Computed values

When a surface Al atom (bonded to 3 N, and to N of the adsorbate; level with the adsorbate-free surface's top heavy atom) beside reacted SiH3(NMe2) (split into C2H8NSi (on Al and N) and H (on Al)) on clean (10-10)-oriented AlN surface (coverage 1.08 × 10¹⁴ cm⁻²) is calculated with r²SCAN+rVV10 (remark: other products may be lower), the smallest bonded Al–N distance is 1.79 Å, the longest Al-N bond distance is 1.88 Å and the surface–adsorbate Al–N bond length is 2.01 Å.
We ran PBE0-D3(BJ)//ωB97X-D3(BJ) on the formation of RuH(PF3)4 and CH4 from RuH2(PF3)4 and CH3 via gas-phase abstraction (remark: the same calculation in ωB97M-V missed its lab check on activation energies) and found that its ΔH‡ (298 K, doublet path, vs. separated reactants) is -7.0 kJ mol⁻¹.